Calculations on the neutral Ti vacancy (V_Ti) in TiN (supercell of 32 atoms) with PBEsol (remark: doubtful: the k-mesh, or the interpolation on it, may be too coarse) yield a DOS near EF (about ±0.4 eV) of 0.395 states/eV per atom.
With r²SCAN, we obtain for rhombohedral Sc3InGaN5 (#160) a reciprocal of the direction-averaged inverse hole effective mass of 0.610 m0 and an energy of mixing ΔE_mix (reference states: Sc3In2N5 and Sc3Ga2N5, both in space group R-3m) of 11.50 meV/atom.
Calculations on the (100) surface of monoclinic CoGe (C2/m) (5.8 Å film) with PBE yield an average distance from each atom to its closest neighbor of 2.365 Å, a distance between the top and bottom atomic planes of the slab of 4.390 Å and a separation of the closest pair of atoms of 2.306 Å.
With LDA, we obtain for a (11-20) surface slab of HfSn (thickness ~8 Å, Be replacing the outermost Hf atoms) a work function Φ of 4.26 eV.
Calculations on substitutional Sb on the W site (Sb_W) (next to 6 Se) in trigonal WMoSe2Te2 (#156) (doped with 16.7% antimony) with r2SCAN+rVV10 yield a unit-cell edge length a of 3.485 Å, a c lattice constant of 27.07 Å, an average distance from the impurity site to the 6 nearest atoms of 2.770 Å and a relative change in volume per atom of 2.988 %.
Calculations on C substituting for N in rock-salt ZrN (Fm-3m) (1 in 16) with rVV10 (remark: doubtful) yield a substitutional energy of 1.40 eV.
With r2SCAN+SOC, we obtain for neutral antisite Nb on the Bi sublattice (Nb_Bi) in cubic Nb6BiSb (#200) (supercell of 32 atoms) a DOS near EF (about ±0.4 eV) of 0.734 states/eV per atom.
Calculations on orthorhombic SnGeO4(100) surface (#31) (4.6 Å thick layer) with PBEsol+D3(BJ) (remark: doubtful: it includes the strain energy of another functional's geometry) yield a γ_surf of 2.16 J/m^2.